DFT results

a Ti4CO5(100) slab (space group #12) (slab thickness = 18.3 Å) was studied in PBEsol, where its density of states within about 0.2 eV of the Fermi level equals 0.350 states/eV per atom. A 2D sheet of GaAlSe3 (space group #12) (layer number N = 1) was studied in MACE-MPA-0+D3(BJ) (machine-learned potential), where its cleavage energy equals 0.34 J/m2. Cl_{Br} in a sheet of Cu2MoBr6 (1-in-24 replacement) was studied in r2SCAN, where its work function equals 5.87 eV. Ni_{Zn} in CsYZnTe3 (space group #63) (1-in-6 replacement) was studied in mBEEF, where its net spin moment of the cell equals 2 μB and its largest spin moment on one atom equals 1.163 μB. Within PBEsol, Pt_{Ni} (site 1 of 2) in HfTaNi6 (space group #187) (1-in-18 replacement) is found to have a substitution energy of -0.63 eV. Mg2Pd6B (space group #225) was studied in LAK (remark: doubtful: it includes the strain energy of another functional's geometry), where its formation energy equals -0.49 eV/atom. V_{O}^× (next to 1 Sn and 3 Zn) in MgZn3Sn2O8 (space group #44) (28-atom host supercell, chemical potentials taken from the elemental phases) was studied in PBEsol, where its formation energy equals 3.94 eV. Within r2SCAN, TiCoNi6 (space group #123) is found to have a lattice constant a of 5.006 Å and a lattice constant c of 3.529 Å. Within SevenNet-0 (machine-learned potential), a gallium orthotantalate(110) slab (space group #30) (slab thickness = 8.5 Å) is found to have a surface energy of 1.08 J/m2. Cu_{Si}^× (site 1 of 2) in CuGaSi2O6 (space group #146) (40-atom host supercell, chemical potentials taken from the elemental phases) was studied in MS1 (remark: doubtful: it includes the strain energy of another functional's geometry), where its formation energy equals 3.94 eV. Within r2SCAN, C_{P} (site 2 of 2) in Al3NPAs (space group #1) (1-in-8 replacement) is found to have a lattice constant a of 3.565 Å, a lattice constant b of 5.914 Å, a lattice constant c of 9.738 Å, a mean distance from the doped site to its 4 nearest neighbours of 1.980 Å and a change in volume per atom of -2.714 %. Within PBE0, Mn_{Se}^× in CuMn2InSe4 (space group #121) (32-atom host supercell) is found to have a theoretical widest gap near the Fermi level of 0.905 eV, a theoretical gap between filled and empty levels of 0.905 eV, a net spin moment of the cell of 5 μB and a largest spin moment on one atom of 4.455 μB. Al substituting for Ga (site 1 of 4) in Ga4P3As (space group Pm) (1 in 16) was studied in SevenNet-0 (machine-learned potential), where its substitution energy equals -0.15 eV. a Hf2WTiO8(010) slab (space group #44) (slab thickness = 10.1 Å) was studied in r2SCAN, where its work function equals 3.88 eV. W2ReMo2S6Se4 (space group #8) was studied in r2SCAN+D3(BJ), where its volume equals 19.0 Å³/atom. Ti4NbCo5 (space group #123) was studied in r2SCAN, where its density of states within about 0.2 eV of the Fermi level equals 0.578 states/eV per atom, its spin polarisation near the Fermi level equals 63.42 % and its largest spin moment on one atom equals 1.561 μB.